compound, space group, functional, remark, ΔE_mix vs. I4/mmm MgNi2P2 and I4/mmm MgNi2As2 [meV/atom]
ordered MgNi2As0.5P1.5, Amm2, r²SCAN, doubtful: the cell and its end members may not have kept one structure, 5.237